Simulation summary

- bare TiN(100), reaction [C2H5O]* + Ru(EtCp)2 → EtCp* + [C2H5O]Ru(EtCp) (Ru(EtCp)2 = bis(ethylcyclopentadienyl)ruthenium) at a full inhibitor layer of ethanol (bound by EtOH → C2H5O* + ½ H2; 6.7 per nm²), less one molecule per cell,, 1.78 nm² cell, gas at 10 Pa: transition-state theory on rev-vdW-DF2//r2SCAN+rVV10 (remark: not checked against measurements; a lower path may exist; from a constrained structure, not a true saddle; its electronic state is in doubt; the final products' energy is unknown; with estimated vibrations) lg(r_net / s⁻¹) per site, competing pathways excluded, T = 150 °C -67.4, lg(r_net / s⁻¹) per site, competing pathways excluded, T = 250 °C -54.7, lg(r_net / s⁻¹) per site, competing pathways excluded, T = 350 °C -46.0
- a-HfO2 with an OH site density of 6.7 sites/nm², reaction O-[C3H9Si]* + Hf(NMe2)4 → O-Hf(NMe2)3* + [C3H9Si]NMe2 (Hf(NMe2)4 = tetrakis(dimethylamido)hafnium) at a full inhibitor layer of (diethylamino)trimethylsilane (bound by SiMe3(NEt2) + H* → SiC3H9* + C4H11N; 2.5 per nm²), less one molecule per cell,, A = 1.19 nm², P = 10 Pa: transition-state theory on ωB97M-V//r2SCAN+rVV10 (remark: not checked against measurements; an unconfirmed saddle; one patch of a glass that a learned potential made; other bonds change too; with estimated vibrations) lg(r_net / s⁻¹) per site, competing pathways excluded, T = 150 °C -12.8, lg(r_net / s⁻¹) per site, competing pathways excluded, T = 250 °C -11.8, lg(r_net / s⁻¹) per site, competing pathways excluded, T = 350 °C -11.1
- bare (110) face of tungsten, reaction HfCp(NMe2)3 → Hf(C5H5)(NMe2)2* + NMe2* (HfCp(NMe2)3 = (cyclopentadienyl)tris(dimethylamido)hafnium) at a full inhibitor layer of acetylacetone (enol) (bound by Hacac → C5H7O2* + ½ H2; 2.7 per nm²), A = 1.48 nm², P = 10 Pa: transition-state theory on optB88-vdW//r2SCAN+rVV10 (remark: not checked against measurements; from a constrained structure, not a true saddle; the final products' energy is unknown; with estimated vibrations) lg(r_net / s⁻¹) per site, competing pathways excluded, T = 150 °C -67.9, lg(r_net / s⁻¹) per site, competing pathways excluded, T = 250 °C -56.3, lg(r_net / s⁻¹) per site, competing pathways excluded, T = 350 °C -48.4
- bare Mo(110), reaction MoO2Cl2 → MoO2Cl* + Cl* at a full inhibitor layer of ethanol (bound by EtOH → C2H5O* + ½ H2; 5.9 per nm²), 1.54 nm² cell, gas at 10 Pa: transition-state theory on r2SCAN+rVV10 (remark: not checked against measurements; from a constrained structure, not a true saddle; the adsorbed precursor is ionized, so this holds only at about one per cell; the inhibitors move aside, over an unknown barrier; the top may be a constrained point on the way into the layer; with estimated vibrations) lg(r_net / s⁻¹) per site, competing pathways excluded, T = 250 °C 4.2, lg(r_net / s⁻¹) per site, competing pathways excluded, T = 400 °C 4.2, lg(r_net / s⁻¹) per site, competing pathways excluded, T = 550 °C 4.1
- amorphous WO3 with 4.1 OH per nm² (a model of tungsten's native oxide), reaction O-H* + RuCp2 → O-Ru(C5H5)* + CpH (RuCp2 = bis(cyclopentadienyl)ruthenium), 1.46 nm² cell, gas at 10 Pa: transition-state theory on rev-vdW-DF2//r2SCAN+rVV10 (remark: this method missed its lab check on sticking probabilities; an approximate top, which may be no true saddle; one patch of a glass that a learned potential made; other bonds change too; with estimated vibrations) lg(r_net / s⁻¹) per site, competing pathways excluded, T = 150 °C -3.6, lg(r_net / s⁻¹) per site, competing pathways excluded, T = 250 °C -2.9, lg(r_net / s⁻¹) per site, competing pathways excluded, T = 350 °C -2.4, lg(r_net / s⁻¹) per site, competing pathways excluded, T = 450 °C -2.0
- a-SiO2 with an OH site density of 4.1 sites/nm², reaction MoOF4 → MoOF3* + F* at a full inhibitor layer of acetic acid (bound by AcOH + OH* → C2H3O2* + H2O; 3.4 per nm²), A = 1.45 nm², P = 10 Pa: transition-state theory on r2SCAN+rVV10 (remark: not checked against measurements; one patch of a glass that a learned potential made; the product can fall back, so it assumes a further step that takes 1 s; the slab has a lower form; with estimated vibrations) lg(r_net / s⁻¹) per site, competing pathways excluded, T = 250 °C -17.4, lg(r_net / s⁻¹) per site, competing pathways excluded, T = 400 °C -16.7, lg(r_net / s⁻¹) per site, competing pathways excluded, T = 550 °C -16.2
- bare Ru(0001), reaction HfI4 → HfI3* + I* at a full inhibitor layer of acetic acid (bound by AcOH → C2H3O2* + ½ H2; 7.6 per nm²), 1.57 nm² cell, gas at 10 Pa: transition-state theory on rev-vdW-DF2//r2SCAN+rVV10 (remark: not checked against measurements; from a constrained structure, not a true saddle; the inhibitors move aside, over an unknown barrier; the top may be a constrained point on the way into the layer; with estimated vibrations) lg(r_net / s⁻¹) per site, competing pathways excluded, T = 150 °C -13.5, lg(r_net / s⁻¹) per site, competing pathways excluded, T = 250 °C -11.2, lg(r_net / s⁻¹) per site, competing pathways excluded, T = 350 °C -9.5
- a-Si3N4 surface bearing 4.3 NH2 groups and 4.3 NH groups per nm², reaction N-H* + HfCp2Me2 → N-Hf(C5H5)2Me* + CH4 (HfCp2Me2 = bis(cyclopentadienyl)dimethylhafnium) at a full inhibitor layer of acetic acid (bound by AcOH + NH2* → C2H3O2* + NH3; 4.3 per nm²), less one molecule per cell,, A = 1.16 nm², P = 10 Pa: transition-state theory on r2SCAN+rVV10 (remark: not checked against measurements; its edge-sharing tetrahedra may be unusually reactive; one patch of a glass that a learned potential made; the slab has a lower form; with estimated vibrations) lg(r_net / s⁻¹) per site, competing pathways excluded, T = 150 °C -11.7, lg(r_net / s⁻¹) per site, competing pathways excluded, T = 250 °C -10.1, lg(r_net / s⁻¹) per site, competing pathways excluded, T = 350 °C -9.0
- Cu2O(100) with 5.6 bridging OH/nm² (model of native copper oxide), reaction Ru(EtCp)2 → C14H17Ru* + H* (by C-H scission, and then H2O leaves to the gas; Ru(EtCp)2 = bis(ethylcyclopentadienyl)ruthenium) at a full inhibitor layer of (dimethylamino)trimethylsilane (bound by SiMe3(NMe2) + H* → SiC3H9* + C2H7N; 2.8 per nm²), less one molecule per cell,, A = 1.43 nm², P = 10 Pa: transition-state theory on optB88-vdW//r2SCAN+rVV10 (remark: not checked against measurements; from a constrained structure, not a true saddle; the highest top is that of the by-product's leaving; the true top may be higher; with estimated vibrations) lg(r_net / s⁻¹) per site, competing pathways excluded, T = 150 °C -9.5, lg(r_net / s⁻¹) per site, competing pathways excluded, T = 250 °C -8.0, lg(r_net / s⁻¹) per site, competing pathways excluded, T = 350 °C -6.9
- a-TiO2 with an OH site density of 4.1 sites/nm², reaction O-[C4H12NSi]* + MoCl5 → O-MoCl4* + [C4H12NSi]Cl* at a full inhibitor layer of bis(dimethylamino)dimethylsilane (bound by SiMe2(NMe2)2 + H* → SiC4H12N* + C2H7N; 2.0 per nm²), A = 1.46 nm², P = 10 Pa: transition-state theory on r2SCAN+rVV10 (remark: not checked against measurements; one patch of a glass that a learned potential made; the adsorbed precursor is ionized, so this holds only at about one per cell; the product can fall back, so it assumes a further step that takes 1 s; with estimated vibrations) lg(r_net / s⁻¹) per site, competing pathways excluded, T = 250 °C -5.7, lg(r_net / s⁻¹) per site, competing pathways excluded, T = 400 °C -7.6, lg(r_net / s⁻¹) per site, competing pathways excluded, T = 550 °C -8.8
- amorphous Al2O3 with 7.2 OH per nm², reaction [C2F3O2]* + Mo(CO)6 → [C2F3O2]Mo(CO)5* + CO at a full inhibitor layer of CF3COOH (bound by CF3COOH + OH* → C2O2F3* + H2O; 3.6 per nm²), 1.11 nm² cell, gas at 10 Pa: transition-state theory on rev-vdW-DF2//r2SCAN+rVV10 (remark: not checked against measurements; an unconfirmed saddle; one patch of a glass that a learned potential made; the separated products may be too high; the slab has a lower form; with estimated vibrations) lg(r_net / s⁻¹) per site, competing pathways excluded, T = 150 °C -14.8, lg(r_net / s⁻¹) per site, competing pathways excluded, T = 250 °C -11.9, lg(r_net / s⁻¹) per site, competing pathways excluded, T = 350 °C -10.0
- bare (111) face of copper, reaction [C4H4N]* + HfCp(NMe2)3 → NMe2* + [C4H4N]Hf(C5H5)(NMe2)2* (HfCp(NMe2)3 = (cyclopentadienyl)tris(dimethylamido)hafnium) at a full inhibitor layer of pyrrole (bound by pyrrole → C4H4N* + ½ H2; 4.0 per nm²), less one molecule per cell,, A = 1.48 nm², P = 10 Pa: transition-state theory on rev-vdW-DF2//r2SCAN+rVV10 (remark: not checked against measurements; a product has no bond to the surface, and might desorb; from a constrained structure, not a true saddle; the product can fall back, so it assumes a further step that takes 1 s; with estimated vibrations) lg(r_net / s⁻¹) per site, competing pathways excluded, T = 150 °C -4.8, lg(r_net / s⁻¹) per site, competing pathways excluded, T = 250 °C -6.9, lg(r_net / s⁻¹) per site, competing pathways excluded, T = 350 °C -8.2
- bare Si0.5Ge0.5(100), with buckled dimers (p(2×2)), reaction SiHCl3 → SiHCl2* + Cl*, 1.22 nm² cell, gas at 10 Pa: transition-state theory on HSE06-D3(BJ)//r2SCAN+rVV10 (remark: r2SCAN+rVV10 missed its lab check on sticking probabilities; a lower path may exist; one random arrangement of the alloy) lg(r_net / s⁻¹) per site, competing pathways excluded, T = 150 °C 2.7, lg(r_net / s⁻¹) per site, competing pathways excluded, T = 250 °C 2.1, lg(r_net / s⁻¹) per site, competing pathways excluded, T = 350 °C 1.8, lg(r_net / s⁻¹) per site, competing pathways excluded, T = 450 °C 1.6